{"compound": "regular Si–Si bond with an extra F near the interface of SiO2 on Si0.75Ge0.25(001) strained to the silicon lattice", "system": "1.5 Å into the Si0.75Ge0.25 from interface 1", "method": "r2SCAN", "remark": "one site in one model; the passivant doesn't stay bonded at the defect; the defect moves or rebonds away from this site; its depth differs with its charge; the same calculation in HSE06 missed its lab check", "0/-1 CTL relative to the Si0.75Ge0.25 VBM [eV]": 0.45}